{"compound": "NaCl-type AlN with 8.33% In and 8.33% Y substitution on the cation sublattice", "system": "zero external stress, random alloy modelled by one Al40In4Y4N48 SQS", "method": "HSE06 on r2SCAN+rVV10 geometries", "remark": "not checked against measurements", "VBM relative to wurtzite, aligned at the anions [eV]": 0.65, "CBO with respect to the wurtzite phase (anion-aligned, positive if higher than in wurtzite) [eV]": 0.51}